Computed values

| crystal | space group | case | method | remark | result |
|---|---|---|---|---|---|
| CaZn₇O₁₂ | No. 204 | - | DFT (r2SCAN) | - | reflectance at 589 nm 62.62 %; n at 589 nm 0.972; extinction coefficient k at 589 nm 2.551; n at 193 nm 1.585; extinction coefficient k at 193 nm 0.304 |
| double perovskite Ba₂CdWO₆ | No. 225 | - | DFT (PBEsol) | - | bulk modulus 134 GPa |
| Sc₃VRu₄ | No. 166 | biaxial ε∥ = -0.75%, (0001) plane | DFT (r2SCAN) | - | computed band gap 0.00 eV |
| SrY2S3 | Immm | - | DFT (r2SCAN) | - | calculated density 4.392 g/cm^3; mean distance to the closest neighbouring atom 2.791 Å; unit-cell parameter a 3.989 Å; b 5.691 Å; c-axis length 12.05 Å; shortest Y nearest-neighbor distance 2.777 Å |
| TiNi₂Ga | No. 123 | - | MS1 | - | DOS within ~0.2 eV of EF 0.710 states/eV per atom; Fermi velocity averaged over the Fermi surface 3.180 10⁵ m/s |
| CoPtAl₂ | No. 4 | - | DFT-LDA | - | net magnetic moment μ 0.00 μB/atom |
| 2H β-gallium monoselenide | - | - | DFT-LDA | - | median photon energy of the optical transitions 4.447 eV |
| CsAuSe2 | P4/mbm | - | hybrid DFT (HSE06) | - | unit-cell parameter a 8.448 Å; c-axis length 3.754 Å; calculated density 6.046 g/cm^3; mean distance to the closest neighbouring atom 2.802 Å; shortest Au–neighbor distance in the first coordination shell 2.484 Å; longest center-to-vertex distance in the Au coordination polyhedron 2.484 Å |
| Ca3SrNb2O9 | P-3m1 | - | DFT (PBEsol) | without LO-TO splitting | ω_max(Γ) 872 cm⁻¹ |
| Co₂Ni₁₂CuAg | No. 65 | - | SevenNet-0 (machine-learned potential) | - | lowest zone-center optical phonon frequency (negative if imaginary) 94.94 cm⁻¹ |
| C₇H₅NO₅ | No. 2 | - | r2SCAN+D3(BJ) | doubtful | electron effective mass m* 3.51 m_0 |
| ordered GaSb₀.₂₅As₀.₇₅ | No. 186 | - | DFT (PBEsol) | - | c44 30.89 GPa; Poisson's ratio (Voigt–Reuss–Hill average) 0.249; Vickers hardness HV from an empirical formula 5.729 GPa; longitudinal acoustic velocity (polycrystalline average) 4.589 km s⁻¹; transverse wave speed cT in a polycrystalline solid 2.653 km s⁻¹; Debye temperature ΘD from the average sound velocity 303.6 K |